Calculated properties

Formula, Space group, System, Functional, Remark, Highest-frequency Γ mode without LO–TO splitting [1/cm]
MnHfF6, R-3, -, r²SCAN, doubtful: the cell may not be fully relaxed; without LO-TO splitting, 653
Sc2ZnGeO6, R3, +1.8% shear strain between [11-20] and [1-100], GGA-PBEsol, without LO-TO splitting, 650
ordered In0.25Ga0.75P0.25Sb0.75, P3m1, -, PET-OMat-S (machine-learned potential), without LO-TO splitting, 317
Ti6Nb2VZn3, Cmmm, -2.4% biaxial strain in the (001) plane, GGA-PBEsol, without LO-TO splitting, 268
PtS, P42/m, -0.75% biaxial strain in the (001) plane, HSE, without LO-TO splitting, 452
lithium aluminum selenide (LiAlSe2), R-3m, -, PET-OMat-S (machine-learned potential), without LO-TO splitting, 395
Ba4Mg2BiAsSb2, Pm, -, r²SCAN, without LO-TO splitting, 261
In4NAs3, Amm2, -2.25% biaxial strain in the (001) plane, GGA-PBEsol, without LO-TO splitting, 438
Ca2InNi2, Immm, -, r²SCAN, without LO-TO splitting, 203
PdCuPO, P4/nmm, -, GGA-PBEsol, without LO-TO splitting, 501
ordered Sr0.5Ca0.5AuGa, P-3m1, +0.75% uniaxial strain along [1-100], GGA-PBEsol, without LO-TO splitting, 209
ordered CuGaTe1.5S0.5, C2, -, PET-OMat-S (machine-learned potential), without LO-TO splitting, 277
L12 TiPd3, Pm-3m, +3% uniaxial strain along [111], HSE, without LO-TO splitting, 229
Pt5Au, P4/mmm, at 5 GPa, HSE, without LO-TO splitting, 202
SP2O6F2, P-3, -, HSE06+D3, without LO-TO splitting, 1082
PbZn3S2Se2, Pm, on the lattice of HgZn3S2Se2, r²SCAN, without LO-TO splitting, 355
Heusler YPd2Sn, -, at 5 GPa, HSE, without LO-TO splitting, 183
YHBr2, P63/mmc, -, rVV10, without LO-TO splitting, 1090
ordered Zn0.25Mg0.75S0.75Se0.25, R3m, on the lattice of CdMg3S3Se, r²SCAN, without LO-TO splitting, 371
Ba3SnS4, Pmm2, -, GGA-PBEsol, without LO-TO splitting, 247
zinc silicate phase II, -, at 6 GPa, r²SCAN, without LO-TO splitting, 960
ordered PbS0.75Se0.25, I4/mmm, -, PET-MAD-S 1.6 (machine-learned potential), without LO-TO splitting, 193
ordered NbGe0.25Sn0.75, P-43m, -, r²SCAN, without LO-TO splitting, 259
Heusler MnCo2Sn, -, +3% biaxial strain in the (001) plane, PET-OMat-S (machine-learned potential), without LO-TO splitting, 228
CdSnSSe, P-6m2, -, rev-vdW-DF2, without LO-TO splitting, 217
K2AuCuSe2, C2/m, -, r²SCAN, without LO-TO splitting, 312
Mg2AgGaTe4, I-42m, "+4.5% uniaxial strain along [001], other dimensions held", HSE, without LO-TO splitting, 248
3R-niobium diselenide, -, -0.5% biaxial strain in the (0001) plane, rVV10, without LO-TO splitting, 268
Ga5N2P2Sb, R3m, -, PET-OMat-S (machine-learned potential), without LO-TO splitting, 580
Ta4RhAu3, I4/mmm, -, GGA-PBEsol, without LO-TO splitting, 198
Ti2WB6, R-3m, -, HSE, without LO-TO splitting, 896
LaNbSe4, P2/c, -, GGA-PBEsol, without LO-TO splitting, 276